First-principles data

r2SCAN+rVV10 run on vacuum-separated Hf₀.₅Zr₀.₅O₂ (001) slab containing 6 cation planes and constructed from the tetragonal structure (space group P42/nmc), 2 O replaced (2 F for each) per 26 Å² surface cell per side, layer-by-layer Hf/Zr ordering, indices of the 3.6 × 3.6 × 5.2 Å bulk cell (remark: not checked against measurements; the bare film is only metastable; it may have no barrier to the lower form; only metastable) finished: energy change from the bare film (per O replaced by 2 F, taking up HF and giving off H2O, negative if favorable) = -2.067 eV, change in ionisation energy from the bare film (from the bulk band edge, mean of both faces) = 0.50 eV